Calculated properties

At the PBEsol level, monoclinic PtNi₂IrSc₂ (C2/c) shows a DOS near E_F (about ±0.4 eV) of 0.861 states/eV per atom.
At the TASK level, Tl2YBiS4 (P-1) shows a DOS near E_F (about ±0.4 eV) of 0.265 states/eV per atom.
At the r²SCAN level, TaNbAu8Ag2 (P4/mmm) (+1.5% uniaxial strain along [001]) shows a DOS near E_F (about ±0.4 eV) of 0.441 states/eV per atom.
At the BEEF-vdW level, rhombohedral Ni₈LaCaSr₂ (R3m) (at a pressure of 12 GPa) shows a DOS near E_F (about ±0.4 eV) of 0.651 states/eV per atom.
According to MGGAC, hexagonal MoW₄TaN₆ (P6̄m2) has a DOS near E_F (about ±0.4 eV) of 0.486 states/eV per atom.
According to HSE06, rhombohedral Pt₂Co₇Y₃ (R3̄m) has a DOS near E_F (about ±0.4 eV) of 0.348 states/eV per atom, a spin polarization P close to the Fermi level of 2.86 % and a highest spin moment of any atom of 2.104 μ_B.
At the HSE06 level, orthorhombic Sn₄SbAs₂ (Ama2) shows a DOS near E_F (about ±0.4 eV) of 0.340 states/eV per atom.
At the TPSS level, cubic GaHf₄Se₈ (F4̄3m) (same cell size and shape as Hf₄GaS₈) shows a DOS near E_F (about ±0.4 eV) of 0.359 states/eV per atom.
At the r²SCAN level, cubic titanium(III) oxide (Ia3̄) shows a DOS near E_F (about ±0.4 eV) of 0.576 states/eV per atom, a spin polarization P close to the Fermi level of 91.78 %, a Hill shear modulus of 63.28 GPa, a Young's modulus (Voigt–Reuss–Hill average) of 172.0 GPa, an elastic stiffness constant C11 of 290.9 GPa and an elastic stiffness constant C12 of 158.6 GPa. When Ti2O3 (R-3c) is measured, the shear modulus is 94.5 GPa.
At the optPBE-vdW level, Zr2TiNi2Si3 (Cmc21) shows a DOS near E_F (about ±0.4 eV) of 0.601 states/eV per atom.
According to PBEsol, monoclinic PbSnGe₃Si (Cm) (Cm-ordered, unlike-pair fraction 57%) (remark: doubtful: it relaxed to a cell whose proportions differ from the given one's by over 8%) has a DOS near E_F (about ±0.4 eV) of 0.096 states/eV per atom and an energy per atom referenced to the Cm-ordered phase with 71% unlike pairs of 1.565 meV/atom.
According to PBEsol, orthorhombic Au₅Ag₅Pt₂ (Pmmm) (under uniaxial strain of -2% in the [010] direction) has a DOS near E_F (about ±0.4 eV) of 0.383 states/eV per atom and a uniaxial stress σ (positive in tension) of -1.554 GPa.
According to r²SCAN, Cu2BaNb2O7 (I4/mmm) has a DOS near E_F (about ±0.4 eV) of 0.587 states/eV per atom.
At the vdW-DF2 level, Hf2TaVS8 (P3m1) shows a DOS near E_F (about ±0.4 eV) of 0.412 states/eV per atom, a spin polarization P close to the Fermi level of 52.08 % and a highest spin moment of any atom of 1.224 μ_B.
According to HSE12, orthorhombic WNbTa₆C₄N₄ (Fmm2) has a DOS near E_F (about ±0.4 eV) of 0.313 states/eV per atom.
At the HSE06 level, FeIr2Zn (R-3m) (spins tetrahedral) (remark: doubtful) shows a DOS near E_F (about ±0.4 eV) of 0.413 states/eV per atom and an energy relative to the FM-initialized state of 127.6 meV per Fe atom.